Task: estimate the PBEsol ΔSCF on r2SCAN+rVV10 geometries result for a surface In atom (bonded to 3 O, and to C of the adsorbate; 0.6 Å below the adsorbate-free surface's top heavy atom) beside reacted InEt3 (split into C4H10In (on O) and C2H5 (on In)) on bare a-InGaZnO4 (adsorbed at a surface density of 0.86 × 10¹⁴ per cm²) (remark: its lab check passed, but had no case like this; one small patch, and a learned potential made the glass; its calibration, in a metal, may not carry over; other products may be lower).
Answer: EB(In 3d5/2) (adsorbate-free surface E_vac = 0, calibrated to one experimental line) 450.23 eV